Computed values

formula, symmetry, system, method, result
GaAl5As6, P-4m2, "neutral antisite Ga on the Al sublattice (Ga_Al) (site 2 of 3), 48-atom supercell", mBJ, photon energy at which the absorption coefficient reaches 10 μm⁻¹ 3.166 eV; 589 nm reflectivity 27.05 %; refractive index at 589 nm 3.167; extinction coefficient k at 589 nm 0.001; refractive index at 193 nm 1.361; extinction coefficient k at 193 nm 2.750
AlPSiS, P3m1, "nanosheet, 1-layer-thick film", r²SCAN+D3(BJ), harmonic average of the effective mass of holes over crystal directions 2.359 m0
LaFeSi2(001), Cmcm, slab thickness = 4.0 Å, r²SCAN, N(E) within ~0.2 eV of E_F 0.644 states/eV per atom; spin polarisation of the electronic states near the Fermi level 2.15 %; maximum local spin moment 2.215 μB
AuGaSe2(010), Pna21, slab thickness = 8.5 Å, r²SCAN, surface formation energy 0.16 J/m2